We ran DFT (r2SCAN) on a nearest-neighbor Ti_Mo–O_S pair in molybdenite (MoS₂) (P6₃/mmc, no. 194) (2H polytype, experimental lattice constants, charge state 0) and found that its Bader charge of S (mean over 2 atoms 4.0 Å from the defect's centre) is -0.63 e and its Bader charge of Mo (one atom 4.1 Å from the defect's centre) is 1.28 e.